PET-MAD-S 1.6 (machine-learned potential) gives trigonal ordered Ga0.375Al0.625As [P3m1] ((11-20) biaxial strain, ε = -2.4%) an average volume per atom of 22.2 Å^3/atom.